Q: What does r²SCAN+rVV10 with HSE06 band edges give for the Se vacancy (VSe) in monoclinic Mg<sub>3</sub>SeTe<sub>2</sub> [No. 9] (remark: further charges may be stable)?
A: The zero-phonon line (ZPL) for electron capture at q = +2 is 1.67 eV, the Franck–Condon shift for electron capture at charge +2 is 1.01 eV, the ⟨ħω⟩ (e⁻ capture, initial q = +2) is 13 meV, the lower bound on the electron–phonon coupling strength (Huang–Rhys S) for electron capture at defect charge +2 is 79.7, the classical barrier for nonradiative electron capture in the +2 charge state is 0.11 eV and the PL band maximum ħω_max for radiative capture of a CBM electron in charge state +2 is 0.66 eV.